Calculated properties

* IrPt(001) in I4<sub>1</sub>/amd, t<sub>film</sub> = 11.6 Å: r2SCAN+SOC (remark: doubtful: it includes the strain energy of another functional's geometry) surface energy per unit area 2.51 J m⁻²
* AgGa<sub>2</sub>LaRh(100) in P4/nmm, t<sub>film</sub> = 6.5 Å: r2SCAN+D3(BJ)-ATM+SOC (remark: doubtful: it includes the strain energy of another functional's geometry) surface energy per unit area 1.36 J m⁻²
* CuNbSn(010) in Pnma, t<sub>film</sub> = 7.8 Å: HSE06 hybrid DFT (remark: doubtful: it includes the strain energy of another functional's geometry) surface energy per unit area 1.72 J m⁻²
* Ir<sub>3</sub>Ni(110) in P4/mmm, t<sub>film</sub> = 3.8 Å: vdW-DF-cx (remark: doubtful: it includes the strain energy of another functional's geometry) surface energy per unit area 3.59 J m⁻²
* Au<sub>3</sub>Cu<sub>2</sub>Pd<sub>3</sub>(100) in Immm, t<sub>film</sub> = 9.8 Å: HSE12 (remark: doubtful: it includes the strain energy of another functional's geometry) surface energy per unit area 1.38 J m⁻²
* Zn3SSeTe in Imm2, (100) surface, 4.0 Å film: DFT-LDA (remark: doubtful: it includes the strain energy of another functional's geometry) surface energy per unit area 0.50 J m⁻²
* BaBiF<sub>2</sub>Sr(100) in I4mm, t<sub>film</sub> = 4.1 Å: DFT (PBEsol) surface energy per unit area 0.53 J m⁻²
* CoRh<sub>4</sub>V<sub>4</sub>(001) in I4/mmm, t<sub>film</sub> = 3.6 Å: MACE-MPA-0 (machine-learned potential) surface energy per unit area 2.23 J m⁻²
* Ag<sub>6</sub>Au<sub>2</sub>Sb(010) in Immm, t<sub>film</sub> = 4.3 Å: PET-MAD-S 1.6 (machine-learned potential) surface energy per unit area 0.99 J m⁻²
* Ag<sub>2</sub>CuInS<sub>4</sub>(100) in I-4, t<sub>film</sub> = 11.2 Å: HSE06 hybrid DFT (remark: doubtful: it includes the strain energy of another functional's geometry) surface energy per unit area 0.09 J m⁻²
* AsAuC<sub>2</sub>Mn<sub>4</sub>(11-20) in P-6m2, t<sub>film</sub> = 5.9 Å: r2SCAN meta-GGA surface energy per unit area 1.49 J m⁻²
* AgCuNiSn(010) in Ama2, t<sub>film</sub> = 13.4 Å: r2SCAN+rVV10 surface energy per unit area 1.14 J m⁻²
* Ag<sub>3</sub>CoCu<sub>2</sub>(11-20) in P3m1, t<sub>film</sub> = 8.2 Å: BEEF-vdW (remark: doubtful: it includes the strain energy of another functional's geometry) surface energy per unit area 0.88 J m⁻²
* Cr<sub>5</sub>Ir(110) in P4/mmm, t<sub>film</sub> = 4.0 Å: PBEsol+SOC (remark: doubtful) surface energy per unit area 3.09 J m⁻²
* AlN<sub>2</sub>SiTi<sub>4</sub>(11-20) in P-6m2, t<sub>film</sub> = 5.9 Å: DFT-LDA (remark: doubtful: it includes the strain energy of another functional's geometry) surface energy per unit area 2.59 J m⁻²
* C<sub>3</sub>Si<sub>2</sub>W(100) in Imm2, t<sub>film</sub> = 7.6 Å: DFT (PBEsol) surface energy per unit area 2.03 J m⁻²
* CaCu<sub>2</sub>Ge(10-10) in P6<sub>3</sub>/mmc, t<sub>film</sub> = 7.1 Å: r2SCAN+SOC (remark: doubtful: it includes the strain energy of another functional's geometry) surface energy per unit area 1.25 J m⁻²
* Pb<sub>3</sub>S<sub>2</sub>Se(100) in Immm, t<sub>film</sub> = 10.5 Å: PET-OMat-S (machine-learned potential) surface energy per unit area 0.44 J m⁻²
* BeSeTe<sub>2</sub>Zn<sub>2</sub>(11-20) in P3m1, t<sub>film</sub> = 10.2 Å: PET-OMAD-S (machine-learned potential) surface energy per unit area 0.34 J m⁻²
* FeN<sub>2</sub>(010) in Pnnm, t<sub>film</sub> = 4.6 Å: TM (remark: doubtful: it includes the strain energy of another functional's geometry) surface energy per unit area 1.59 J m⁻²
* AlNi<sub>2</sub>V(110) in P4/mmm, t<sub>film</sub> = 9.3 Å: SG4 surface energy per unit area 2.29 J m⁻²
* Hf<sub>3</sub>Si(111) in Pm-3m, t<sub>film</sub> = 9.7 Å: r2SCAN+SOC (remark: doubtful: it includes the strain energy of another functional's geometry) surface energy per unit area 1.73 J m⁻²
* Cd<sub>4</sub>HgS<sub>3</sub>Te<sub>2</sub>(010) in Cm, t<sub>film</sub> = 4.3 Å: PET-OMat-S (machine-learned potential) surface energy per unit area 0.17 J m⁻²
* Co<sub>5</sub>Ni<sub>2</sub>Rh(100) in Pmmn, t<sub>film</sub> = 4.0 Å: PET-OMat-S (machine-learned potential) surface energy per unit area 1.99 J m⁻²